Computed values

Zn2Sn3O8 (space group P63mc) by r2SCAN meta-GGA -> electric field gradient (EFG) V_zz at tin nuclei 10.0 ×10²¹ V/m², asymmetry parameter of the electric field gradient at Sn 0.23
Rh2PtAl (space group Cmmm) by r2SCAN meta-GGA -> electric field gradient (EFG) V_zz at rhodium nuclei 4.28 ×10²¹ V/m², asymmetry parameter of the electric field gradient at Rh 0.58, electric field gradient (EFG) V_zz at aluminum nuclei -0.87 ×10²¹ V/m², asymmetry parameter of the electric field gradient at Al 0.21, modulus of the aluminum nuclear quadrupole coupling e²Qq/h 3.09 MHz, frequency of the uppermost Al NQR line 0.919 MHz